Calculated properties

Ag diffusion along the coincidence interface of Cu(111) with C-terminated 3C-SiC(-1-1-1) (matched at 13:9 surface cells, rotated by 13.9°, SiC strained by -1.4% and -1.4%) was studied in r2SCAN meta-GGA (remark: this method missed its lab check; an idealized interface), where its migration energy of the Ag–vacancy pair on Cu sites along [-101] equals 0.88 eV and its migration energy of the Ag–vacancy pair on Cu sites along [1-21] equals 0.88 eV.